An ordered monolayer of the thiol C11H25NS (R-SH → RS* + H*, R = 11-aminoundecyl, H* on a surface anion) on bare TiO2(110) in the rutile structure (molecules packed at 5.23 per nm², 2 to a cell) was studied in rev-vdW-DF2 (remark: sensitive to the slab's thickness; not every molecule is bonded to the surface; protons moved, so the layer isn't quite the equation's product), where its N_gauche in the tails equals 0 per cell, its avg. no. of bonds to substrate equals 0.5 per molecule and its S_ads–Ti_surf bond distance equals 2.39 Å.

An ordered monolayer of the alcohol C12H26O (R-OH → RO* + ½ H2, R = dodecyl) on clean Cu(100) single-crystal surface (molecules packed at 4.51 per nm², 2 to a cell) was studied in rev-vdW-DF2, where its N_gauche in the tails equals 0 per cell, its avg. no. of bonds to substrate equals 3 per molecule and its average adsorbate–substrate bond length d(O–Cu) equals 2.10 Å.

An ordered monolayer of the thiol C11H24OS (R-SH → RS* + ½ H2, R = 11-hydroxyundecyl) on clean Ta(110) single-crystal surface (molecules packed at 5.21 per nm², 2 to a cell) was studied in rev-vdW-DF2, where its N_gauche in the tails equals 0 per cell, its avg. no. of bonds to substrate equals 3.5 per molecule and its average adsorbate–substrate bond length d(S–Ta) equals 2.52 Å.

Within rev-vdW-DF2, an ordered monolayer of the thiol C11H24OS (R-SH → RS* + ½ H2, R = 11-hydroxyundecyl) on bare Ni(111) (3.85 molecules per nm², 1 per cell) is found to have a N_gauche in the tails of 0 per cell, an avg. no. of bonds to substrate of 3 per molecule and an average adsorbate–substrate bond length d(S–Ni) of 2.37 Å.

An ordered monolayer of the alkyne C20H38 (R-C≡CH → RCC* + ½ H2, R = octadecyl) on bare Pt(111) (3.75 molecules per nm², 1 per cell) was studied in rev-vdW-DF2, where its N_gauche in the tails equals 0 per cell, its avg. no. of bonds to substrate equals 4 per molecule and its average adsorbate–substrate bond length d(C–Pt) equals 2.08 Å.